Computed values

When Co1 Ir1 Si2 Sr2 (space group P$\bar{4}$m2, No. 115) is calculated with GGA-PBEsol, the lowest zone-centre optic mode frequency (negative when imaginary) is 97.15 cm^-1. We ran MACE-MPA-0 (machine-learned potential) on Au8 Cd1 Zn2 (space group C2/m, No. 12) and found that its lowest zone-centre optic mode frequency (negative when imaginary) is 35.79 cm^-1. When Ge2 Mo3 Si1 Zr3 (space group P$\bar{6}$2m, No. 189) is calculated with GGA-PBEsol, the lowest zone-centre optic mode frequency (negative when imaginary) is 118.8 cm^-1. We ran PET-MAD-S 1.6 (machine-learned potential) on Pb5 Se4 Sn1 Te2 (space group Pm, No. 6) and found that its lowest zone-centre optic mode frequency (negative when imaginary) is -72.01 cm^-1. We ran SevenNet-0+D3(BJ) (machine-learned potential) on As2 F2 O6 Zr1 (space group P$\bar{3}$m1, No. 164) and found that its lowest zone-centre optic mode frequency (negative when imaginary) is -31.06 cm^-1. We ran GGA-PBEsol on PdNi2Cd (space group P4/mmm) and found that its lowest zone-centre optic mode frequency (negative when imaginary) is 120.5 cm^-1. When As2 K3 Na6 O12 Sb1 (space group I222, No. 23) is calculated with SevenNet-0 (machine-learned potential), the lowest zone-centre optic mode frequency (negative when imaginary) is 22.63 cm^-1. When BaSrIn4O8 (space group P-31m) is calculated with GGA-PBEsol, the lowest zone-centre optic mode frequency (negative when imaginary) is -155.4 cm^-1. We ran MACE-MPA-0 (machine-learned potential) on In1 N4 Sc2 Y1 (space group P2/m, No. 10) and found that its lowest zone-centre optic mode frequency (negative when imaginary) is 112.7 cm^-1. We ran SevenNet-0 (machine-learned potential) on LiMnN (space group Pmn21) (remark: doubtful: it relaxed to a cell whose proportions differ from the given one's by over 8%) and found that its lowest zone-centre optic mode frequency (negative when imaginary) is 117.4 cm^-1. We ran EAM (force field) on Al1 Mo4 Ti1 (space group C2/m, No. 12) and found that its lowest zone-centre optic mode frequency (negative when imaginary) is 134.4 cm^-1. When Pt1 Ru2 Si4 Ti1 (space group Pm, No. 6) is calculated with MACE-MPA-0 (machine-learned potential), the lowest zone-centre optic mode frequency (negative when imaginary) is 86.58 cm^-1. When Fe1 Ga5 Lu1 (space group P4/mmm, No. 123) is calculated with PET-OMat-S (machine-learned potential), the lowest zone-centre optic mode frequency (negative when imaginary) is 83.68 cm^-1. We ran PET-OMAD-S (machine-learned potential) on Al1 Ga6 P1 Sb6 (space group Imm2, No. 44) and found that its lowest zone-centre optic mode frequency (negative when imaginary) is 35.85 cm^-1. We ran PET-OMat-S (machine-learned potential) on Al2 Co1 Cu1 Rh2 Ti2 (space group P$\bar{4}$m2, No. 115) and found that its lowest zone-centre optic mode frequency (negative when imaginary) is 101.0 cm^-1. When Al1 Ga1 In6 N8 (space group P3m1, No. 156) is calculated with GFN1-xTB (tight binding), the lowest zone-centre optic mode frequency (negative when imaginary) is 60.93 cm^-1. We ran rev-vdW-DF2 on Mo1 Te4 W1 (space group Amm2, No. 38) and found that its lowest zone-centre optic mode frequency (negative when imaginary) is 77.31 cm^-1. We ran MACE-MPA-0 (machine-learned potential) on Ag6 Au2 Ti1 (space group C2/m, No. 12) and found that its lowest zone-centre optic mode frequency (negative when imaginary) is 61.77 cm^-1. When Al2 Ni1 Pt1 (space group Fm$\bar{3}$m, No. 225) is calculated with DFT-LDA, the lowest zone-centre optic mode frequency (negative when imaginary) is 128.2 cm^-1. When As2 C2 F12 N2 Te4 (space group P2$_1$/c, No. 14) (under an applied pressure of 8 GPa) is calculated with HSE06+D3(BJ) (remark: doubtful: the cell isn't fully relaxed), the lowest zone-centre optic mode frequency (negative when imaginary) is 24.28 cm^-1. When Ga6 In2 N1 (space group Fm$\bar{3}$m, No. 225) is calculated with PET-OMat-S (machine-learned potential), the lowest zone-centre optic mode frequency (negative when imaginary) is -122.5 cm^-1. When Co1 Ni5 Pt4 (space group P4/mmm, No. 123) is calculated with DFT-LDA, the lowest zone-centre optic mode frequency (negative when imaginary) is 52.32 cm^-1. We ran GGA-PBEsol on Al4 Ni1 Ti1 (space group F222, No. 22) and found that its lowest zone-centre optic mode frequency (negative when imaginary) is -32.70 cm^-1. We ran PET-MAD-S 1.6 (machine-learned potential) on Al3AsSb2 (space group Cm) and found that its lowest zone-centre optic mode frequency (negative when imaginary) is -34.06 cm^-1.